Computed values

amorphous In-Ga-Zn oxide (In:Ga:Zn = 2:1:3), O atom (of a hydroxyl; neighbours Zn at 1.94 Å (which has 5 O), Zn at 1.97 Å (5 O); H at 0.966 Å; 0.97 Å from the defect) at interstitial H (charge -1; as a hydroxyl; nearest metals Zn at 2.3 Å, Zn at 2.4 Å, Ga at 2.7 Å, Zn at 2.9 Å and Ga at 3.0 Å) | LAK on r2SCAN geometries (remark: such values missed their lab check; a learned potential made the glass; it may ionize in a larger cell; metals trap two of the electrons, and in HSE06 such forms are almost never as stable as charge +1) | quadrupole coupling C_Q of ¹⁷O -7.89 MHz | field-gradient asymmetry η 0.54
a-In-Ga-O (cation ratio In:Ga = 3:1), O atom (bonded to 1 In and 2 Ga; 2.92 Å from the defect) at interstitial H (charge +1; as a hydroxyl; nearest metals In at 2.5 Å, In at 2.7 Å, In at 2.9 Å, In at 3.2 Å and In at 3.3 Å) | LAK on r2SCAN geometries (remark: such values missed their lab check; a learned potential made the glass) | quadrupole coupling C_Q of ¹⁷O 5.54 MHz
a-InGaZnO (In:Ga:Zn = 1:2:1), O atom (bonded to 2 Ga and 1 Zn; 2.98 Å from the defect) at an O vacancy (charge 0; the missing O was bonded to 2 In and 1 Ga; nearest metals Zn at 1.5 Å, Ga at 1.8 Å, In at 2.2 Å, In at 2.4 Å and In at 3.7 Å) | DFT-r2SCAN (remark: such values missed their lab check; a learned potential made the glass) | quadrupole coupling C_Q of ¹⁷O -5.21 MHz | field-gradient asymmetry η 0.65
a-Ga-Zn-O (cation ratio Ga:Zn = 1:1), O atom (bonded to 2 Ga and 1 Zn; to 1 Ga and 3 Zn without the defect; 1.56 Å from the defect) at an O vacancy (charge +2; the missing O was bonded to 2 Ga and 1 Zn; nearest metals Ga at 1.6 Å, Ga at 2.0 Å, Zn at 2.0 Å, Zn at 3.0 Å and Zn at 3.4 Å) | HSE06 on r2SCAN geometries (remark: such values missed their lab check; a learned potential made the glass; includes a lasting rearrangement of the glass) | quadrupole coupling C_Q of ¹⁷O 5.32 MHz
a-In-Ga-O (cation ratio In:Ga = 1:5), O atom (bonded to 1 In and 2 Ga; 3.37 Å from the defect) at interstitial H (charge +1; as a hydroxyl; nearest metals Ga at 2.4 Å, Ga at 2.5 Å, Ga at 2.6 Å, In at 2.8 Å and Ga at 2.8 Å) | DFT-r2SCAN (remark: such values missed their lab check; a learned potential made the glass) | quadrupole coupling C_Q of ¹⁷O -4.83 MHz | field-gradient asymmetry η 0.72
a-In-Ga-O (cation ratio In:Ga = 1:1), O atom (bonded to 1 In and 2 Ga; 3.20 Å from the defect) at an O vacancy (charge +2; the missing O was bonded to 2 In and 1 Ga; nearest metals In at 2.3 Å, In at 2.4 Å, Ga at 3.3 Å, In at 3.4 Å and In at 3.6 Å) | DFT-r2SCAN (remark: such values missed their lab check; a learned potential made the glass) | quadrupole coupling C_Q of ¹⁷O 4.41 MHz | field-gradient asymmetry η 0.29
a-InGaZnO (In:Ga:Zn = 2:1:2), O atom (bonded to 2 In, 1 Ga and 1 Zn; 3.11 Å from the defect) at an O vacancy holding one H (charge +1; as H on metal; the missing O was bonded to 2 In and 1 Zn; nearest metals In at 2.0 Å, Zn at 2.1 Å, In at 2.1 Å, Zn at 2.9 Å and Ga at 3.6 Å) | DFT-r2SCAN (remark: such values missed their lab check; a learned potential made the glass) | quadrupole coupling C_Q of ¹⁷O 3.87 MHz | field-gradient asymmetry η 0.70
a-In-Zn-O (cation ratio In:Zn = 1:1), O atom (bonded to 4 In; to 3 In without the defect; 3.82 Å from the defect) at interstitial H (charge -1; as a hydroxyl; nearest metals Zn at 2.6 Å, Zn at 2.6 Å, In at 2.7 Å, In at 2.7 Å and Zn at 3.0 Å) | HSE06 on r2SCAN geometries (remark: such values missed their lab check; a learned potential made the glass; it may ionize in a larger cell; metals trap two of the electrons, and in HSE06 such forms are almost never as stable as charge +1; includes a lasting rearrangement of the glass) | quadrupole coupling C_Q of ¹⁷O 4.36 MHz
a-InGaZnO (In:Ga:Zn = 1:3:2), O atom (bonded to 1 In and 2 Zn; 2.88 Å from the defect) at interstitial H (charge +1; as a hydroxyl; nearest metals Ga at 2.4 Å, Zn at 2.6 Å, Ga at 2.7 Å, Ga at 2.9 Å and Zn at 3.0 Å) | LAK on r2SCAN geometries (remark: such values missed their lab check; a learned potential made the glass) | quadrupole coupling C_Q of ¹⁷O 3.89 MHz
a-Ga-Zn-O (cation ratio Ga:Zn = 1:5), O atom (bonded to 1 Ga and 2 Zn; 3.62 Å from the defect) at interstitial H (charge -1; as a hydroxyl; nearest metals Zn at 2.3 Å, Zn at 2.4 Å, Zn at 2.6 Å, Ga at 2.6 Å and Zn at 2.6 Å) | HSE06 on r2SCAN geometries (remark: such values missed their lab check; a learned potential made the glass; metals trap two of the electrons, and in HSE06 such forms are almost never as stable as charge +1; includes a lasting rearrangement of the glass; the sign means little, as η is near 1) | quadrupole coupling C_Q of ¹⁷O -4.75 MHz
a-In-Zn-O (cation ratio In:Zn = 2:1), O atom (bonded to 3 In and 1 Zn at 1.91 to 2.64 Å), sample 6, generated by quenching, no defect introduced | r2SCAN with semicore states (remark: such values missed their lab check; a learned potential made the glass) | quadrupole coupling C_Q of ¹⁷O 3.63 MHz
amorphous In-Ga-Zn oxide (In:Ga:Zn = 2:3:1), O atom (neighbours Ga at 1.84 Å (which has 4 O), Ga at 1.95 Å (4 O), In at 2.12 Å (6 O); 2.35 Å from the defect) at interstitial H (charge -1; as H on metal; nearest metals Zn at 1.6 Å, Ga at 1.7 Å, Ga at 3.2 Å, Ga at 3.5 Å and Zn at 3.6 Å) | HSE06 on r2SCAN geometries (remark: such values missed their lab check; a learned potential made the glass; usually not the lowest form at this charge) | quadrupole coupling C_Q of ¹⁷O 6.28 MHz | field-gradient asymmetry η 0.46
a-InGaZnO (In:Ga:Zn = 5:1:6), O atom (bonded to 2 In and 1 Zn; 3.43 Å from the defect) at an O vacancy (charge +2; the missing O was bonded to 4 Zn; nearest metals Zn at 2.5 Å, Zn at 2.6 Å, Zn at 2.6 Å, Zn at 2.9 Å and Zn at 3.0 Å) | HSE06 on r2SCAN geometries (remark: such values missed their lab check; a learned potential made the glass) | quadrupole coupling C_Q of ¹⁷O 4.78 MHz
a-InGaZnO (In:Ga:Zn = 1:4:1), O atom (bonded to 1 In, 2 Ga and 1 Zn; 3.37 Å from the defect) at an O vacancy (charge +2; the missing O was bonded to 2 Ga and 1 Zn; nearest metals Ga at 2.0 Å, Ga at 2.3 Å, Ga at 2.6 Å, Zn at 2.7 Å and In at 3.4 Å) | LAK on r2SCAN geometries (remark: such values missed their lab check; a learned potential made the glass; includes a lasting rearrangement of the glass) | quadrupole coupling C_Q of ¹⁷O -1.96 MHz
a-InGaZnO (In:Ga:Zn = 1:3:6), O atom (of a hydroxyl; neighbours Zn at 1.97 Å (which has 4 O), Zn at 2.07 Å (4 O), In at 2.34 Å (6 O); H at 0.993 Å; 0.99 Å from the defect) at interstitial H (charge +1; as a hydroxyl; nearest metals Zn at 2.3 Å, Zn at 2.4 Å, Zn at 2.5 Å, Zn at 2.6 Å and In at 2.8 Å) | LAK on r2SCAN geometries (remark: such values missed their lab check; a learned potential made the glass; includes a lasting rearrangement of the glass) | quadrupole coupling C_Q of ¹⁷O -4.50 MHz | field-gradient asymmetry η 0.27
amorphous In-Zn oxide (In:Zn = 5:1), O atom (bonded to 3 In; 2.90 Å from the defect) at interstitial H (charge -1; as H on metal; nearest metals In at 1.9 Å, In at 1.9 Å, In at 3.2 Å, In at 3.2 Å and In at 3.5 Å) | HSE06 on r2SCAN geometries (remark: such values missed their lab check; a learned potential made the glass; usually not the lowest form at this charge; includes a lasting rearrangement of the glass) | quadrupole coupling C_Q of ¹⁷O 3.15 MHz